Calculations on the reaction O-H* + Ru(tmm)(CO)3 → O-Ru(CO)3(tmm·H)* (Ru(tmm)(CO)3 = tricarbonyl(trimethylenemethane)ruthenium) at a full inhibitor layer of 1,3-dimethylimidazol-2-ylidene (bound by IMe + H* → C5H9N2*; 0.7 per nm²) on amorphous SiO₂ with 4.1 OH/nm² (1.45 nm² cell, gas at 10 Pa) with transition-state theory on r2SCAN+rVV10 (remark: not checked against measurements; one patch of a glass that a learned potential made; the product can fall back, so it assumes a further step that takes 1 s; the slab has a lower form; with estimated vibrations) yield a log10(r_net / s⁻¹) per site at 150 °C, competing reactions neglected of -9.2, a log10(r_net / s⁻¹) per site at 250 °C, competing reactions neglected of -10.2 and a log10(r_net / s⁻¹) per site at 350 °C, competing reactions neglected of -10.8.

Calculations on the reaction O-[C3H9Si]* + MoO2Cl2 → O-MoO2Cl* + [C3H9Si]Cl at a full inhibitor layer of hexamethyldisilazane (bound by SiMe3(NHSiMe3) + H* → SiC3H9* + SiC3H11N; 2.7 per nm²), less one molecule per cell, on amorphous Al₂O₃ with 7.2 OH/nm² (1.11 nm² cell, gas at 10 Pa) with transition-state theory on HSE06-D3(BJ)//r2SCAN+rVV10 (remark: not checked against measurements; one patch of a glass that a learned potential made; the slab has a lower form; with estimated vibrations) yield a log10(r_net / s⁻¹) per site at 250 °C, competing reactions neglected of -3.3, a log10(r_net / s⁻¹) per site at 400 °C, competing reactions neglected of -3.0 and a log10(r_net / s⁻¹) per site at 550 °C, competing reactions neglected of -2.7.

With transition-state theory on rev-vdW-DF2//r2SCAN+rVV10, we obtain for the reaction N-H* + Ru(PhEt)(Et-chd) → N-Ru(Et-chd)(PhEt·H)* (Ru(PhEt)(Et-chd) = (1-ethyl-1,4-cyclohexadiene)(ethylbenzene)ruthenium) at a full inhibitor layer of acetylacetone (enol) (bound by Hacac + NH2* → C5H7O2* + NH3; 3.4 per nm²) on amorphous Si3N4 with 4.3 NH2 and 4.3 NH per nm² (1.16 nm² cell, gas at 10 Pa) (remark: not checked against measurements; crowded by its periodic images; from a constrained structure, not a true saddle; its edge-sharing tetrahedra may be unusually reactive; one patch of a glass that a learned potential made; the final products' energy is unknown; the slab has a lower form; with estimated vibrations) a log10(r_net / s⁻¹) per site at 150 °C, competing reactions neglected of -90.6, a log10(r_net / s⁻¹) per site at 250 °C, competing reactions neglected of -73.8 and a log10(r_net / s⁻¹) per site at 350 °C, competing reactions neglected of -62.3.

Calculations on the reaction [C2H3O2]* + Hf(MeCp)2Me(OMe) → Me* + [C2H3O2]Hf(MeCp)2(OMe)* (Hf(MeCp)2Me(OMe) = methoxo(methyl)bis(methylcyclopentadienyl)hafnium) at a full inhibitor layer of acetic acid (bound by AcOH → C2H3O2* + ½ H2; 7.4 per nm²) on clean W(110) (1.48 nm² cell, gas at 10 Pa) with transition-state theory on rev-vdW-DF2//r2SCAN+rVV10 (remark: not checked against measurements; from a constrained structure, not a true saddle; its electronic state is in doubt; the final products' energy is unknown; with estimated vibrations) yield a log10(r_net / s⁻¹) per site at 150 °C, competing reactions neglected of -83.7, a log10(r_net / s⁻¹) per site at 250 °C, competing reactions neglected of -68.7 and a log10(r_net / s⁻¹) per site at 350 °C, competing reactions neglected of -58.5.

Calculations on the reaction HfCl4 → HfCl3* + Cl* at a full inhibitor layer of CF3COOH (bound by CF3COOH → C2O2F3* + ½ H2; 6.3 per nm²) on bare Ru(0001) (1.57 nm² cell, gas at 10 Pa) with transition-state theory on rev-vdW-DF2//r2SCAN+rVV10 (remark: not checked against measurements; the inhibitors move aside, over an unknown barrier; with estimated vibrations) yield a log10(r_net / s⁻¹) per site at 150 °C, competing reactions neglected of -29.1, a log10(r_net / s⁻¹) per site at 250 °C, competing reactions neglected of -23.6 and a log10(r_net / s⁻¹) per site at 350 °C, competing reactions neglected of -19.9.

Calculations on the reaction O-H* + HfI4 → O-HfI3* + HI at a full inhibitor layer of acetylacetone (enol) (bound by Hacac + OH* → C5H7O2* + H2O; 3.3 per nm²), less one molecule per cell, on amorphous HfO₂ with 6.7 OH/nm² (1.19 nm² cell, gas at 10 Pa) with transition-state theory on HSE06-D3(BJ)//r2SCAN+rVV10 (remark: not checked against measurements; an unconfirmed saddle; one patch of a glass that a learned potential made; the separated products may be too high; with estimated vibrations) yield a log10(r_net / s⁻¹) per site at 150 °C, competing reactions neglected of -2.8, a log10(r_net / s⁻¹) per site at 250 °C, competing reactions neglected of 0.2 and a log10(r_net / s⁻¹) per site at 350 °C, competing reactions neglected of 2.3.

Calculations on the reaction Si-H* + Hf(NMe2)4 → Si-Hf(NMe2)3* + HNMe2 (Hf(NMe2)4 = tetrakis(dimethylamido)hafnium) on SiC (4H polytype, (0001) surface, one H bound to each top Si) (0.98 nm² cell, gas at 10 Pa) with transition-state theory on r2SCAN+rVV10 (remark: this method missed its lab check on sticking probabilities; from a constrained structure, not a true saddle; on the hexagonally stacked one of this polytype's two terraces; with estimated vibrations) yield a log10(r_net / s⁻¹) per site at 150 °C, competing reactions neglected of -10.4, a log10(r_net / s⁻¹) per site at 250 °C, competing reactions neglected of -9.5, a log10(r_net / s⁻¹) per site at 350 °C, competing reactions neglected of -8.8 and a log10(r_net / s⁻¹) per site at 450 °C, competing reactions neglected of -8.3.